DFT results

Q: What does DFT-PBEsol give for substitutional F on the O site (FO) (next to 3 Bi) in MgBi$_{4}$O$_{8}$ in P$\bar{1}$ (1 in 16)?
A: The substitutional energy is -1.57 eV.

Q: What does DFT-PBEsol give for Li2SiSe3 in Cmc21?
A: The ε$_{s}$ is 7.7.